{"compound": "hydroxylated α-Al2O3(0001) surface with 15.3 bridging OH groups per nm²", "system": "C atom (in C10H24N3W; bonded to 3 H and N; one of 2 alike) of the adsorbed product of the step O-H* + W(NtBu)2(NMe2)2 → O-W(NtBu)2(NMe2)* + HNMe2, surface coverage 0.73 nm⁻²", "method": "r2SCAN ΔSCF on r2SCAN+rVV10 geometries", "remark": "not checked against measurements; the product may have lower forms", "C 1s binding energy shift with respect to C bonded to 3 H and N in gas-phase BTBMW [eV]": -1.40, "initial-state part of the C 1s shift (relative to C bonded to 3 H and N in gaseous W(NtBu)2(NMe2)2) [eV]": -0.61, "final-state (screening) part of the C 1s shift (relative to C bonded to 3 H and N in gaseous W(NtBu)2(NMe2)2) [eV]": -0.79}
{"compound": "bare m-HfO2(001) surface", "system": "C atom (bonded to 3 H and Al, and to Hf of the surface) of intact adsorbed AlMe3, surface coverage 0.95 nm⁻²", "method": "r2SCAN ΔSCF on r2SCAN+rVV10 geometries", "remark": "not checked against measurements; the surface is metastable, as it has a lower form; at best metastable, as a reacted form is lower", "C 1s CLS (reference: C bonded to 3 H and Al in TMAl gas) [eV]": -0.27, "C 1s XPS binding energy shift due to initial-state effects, relative to C attached to 3 H and Al in trimethylaluminum (TMA) vapor [eV]": 1.26, "relaxation part of the C 1s core-level binding-energy shift relative to C with 3 H and Al neighbors in isolated gas-phase trimethylaluminum [eV]": -1.53}
{"compound": "Ru(0001) with one hcp-bound O atom per four top-layer Ru atoms (2×2 periodicity)", "system": "C atom (in a molecule with no bond to the surface; bonded to 3 H and Si; C-Si 1.87 Å) of intact adsorbed SiMe3(OEt), surface coverage 0.99 nm⁻²", "method": "RPBE ΔSCF on r2SCAN+rVV10 geometries", "remark": "not checked against measurements", "core-level C 1s binding-energy shift (relative to C bonded to 3 H and Si in gaseous SiMe3(OEt), 1.86 Å from its heavy neighbour, after adding the adsorbate-free surface's work function) [eV]": -0.89}
{"compound": "α-cristobalite SiO2(101) slab with single (Q3) silanols at a coverage of 4.9 nm⁻²", "system": "C atom (in C3H9O2Si; bonded to 3 H and Si) of the adsorbed product of the step O-H* + SiMe(OMe)3 → O-SiMe(OMe)2* + MeOH, surface coverage 0.61 nm⁻²", "method": "r2SCAN ΔSCF on r2SCAN+rVV10 geometries", "remark": "not checked against measurements; the product may have lower forms", "core-level C 1s binding-energy shift (relative to C bonded to 3 H and Si in gaseous SiMe(OMe)3) [eV]": 0.50, "initial-state part of the C 1s shift (relative to C bonded to 3 H and Si in gaseous SiMe(OMe)3) [eV]": 1.04, "final-state (screening) part of the C 1s shift (relative to C bonded to 3 H and Si in gaseous SiMe(OMe)3) [eV]": -0.54}